Simulation summary

At the HSE06 level, a sheet of Ge2Si3C5 in Imm2 (1 layer) (remark: doubtful) shows a work function of 4.69 eV. According to r2SCAN, a (10$\bar{1}$1) slab of SrSn$_{2}$Ge$_{2}$ in P$\bar{3}$m1, #164 (film thickness 10.6 Å) has a work function of 3.96 eV. According to PBEsol+D3(BJ), InSb$_{2}$AlAs$_{4}$ in I$\bar{4}$, #82 has a density of states within about 0.4 eV of the Fermi energy of 0.464 states/eV per atom. At the LDA level, a neutral v$_\text{Pb}$ center (site 4 of 4) in Pb$_{3}$Se$_{2}$Te in P2/m, #10 (24-atom supercell, elemental reference states) (remark: doubtful: it includes the strain energy of another functional's geometry) shows a ΔE$_{f}$ of 2.38 eV. At the LDA level, a (100) slab of SrAu$_{5}$Ga in I$\bar{4}$m2, #119 (film thickness 7.1 Å) shows a work function of 4.75 eV. According to r2SCAN+SOC, a (100) slab of HfZrNb$_{2}$Sn$_{2}$ in I4mm, #107 (film thickness 4.0 Å) has a work function of 4.05 eV. At the PET-MAD-S 1.6+D3(BJ) (machine-learned potential) level, SrPtTe in Cmcm, #63 shows a cell volume per atom of 26.1 Å³ per atom. According to r2SCAN, Np2Se5 in P42/nmc has a calculated VBM–CBM gap of 0.00 eV. At the r2SCAN level, a (110) slab of HfFePtAl in F$\bar{4}$3m, #216 (film thickness 8.7 Å) shows an avg. NN distance r$_{NN}$ of 2.642 Å, a vertical distance between the film's topmost and bottommost nuclei of 6.737 Å and a shortest interatomic distance of 2.596 Å. At the r2SCAN level, Nb$_{2}$ZnAl$_{3}$ in P6$_{3}$/mmc, #194 shows a density of states within about 0.4 eV of the Fermi energy of 0.363 states/eV per atom. According to LDA, a sheet of TiTe2 in P63mc (4 layers) has a density of states within about 0.2 eV of the Fermi energy of 0.520 states/eV per atom. At the HSE12 level, a (100) slab of Cs$_{5}$AuBr$_{4}$ in I4/mmm, #139 (film thickness 10.2 Å) shows a calculated lowest direct band-gap energy E$_{dir}$ of 3.507 eV.